{"compound": "AgS₃O₁₀", "space_group": "C2/c, monoclinic", "method": "HSE06", "calculated smallest valence-to-conduction band separation at the same k-point [eV]": 2.22}
{"compound": "Sc₂Zr₂GeS₈", "space_group": "C2/m, monoclinic", "method": "r²SCAN", "calculated smallest valence-to-conduction band separation at the same k-point [eV]": 1.11}
{"compound": "Ba₄Y₂Au₂ThO₈", "space_group": "C2/m, monoclinic", "method": "r²SCAN", "calculated smallest valence-to-conduction band separation at the same k-point [eV]": 0.93}
{"compound": "zircon-type CaCrO₄", "method": "HSE06", "calculated smallest valence-to-conduction band separation at the same k-point [eV]": 3.70}
{"compound": "SiTeS", "space_group": "I2₁2₁2₁, orthorhombic", "method": "HSE06", "calculated smallest valence-to-conduction band separation at the same k-point [eV]": 1.82, "calculated fundamental gap including spin–orbit effects [eV]": 1.85}
{"compound": "AlTaO₄", "space_group": "P2/c, monoclinic", "method": "HSE06", "calculated smallest valence-to-conduction band separation at the same k-point [eV]": 5.56}
{"compound": "NbBO₄", "space_group": "I4₁/amd, tetragonal", "method": "HSE06", "calculated smallest valence-to-conduction band separation at the same k-point [eV]": 4.27, "calculated fundamental gap including spin–orbit effects [eV]": 4.24}
{"compound": "Tm₂Ti₂O₇", "space_group": "Fd-3m, cubic", "method": "HSE06", "remark": "4f levels left out", "calculated smallest valence-to-conduction band separation at the same k-point [eV]": 4.52}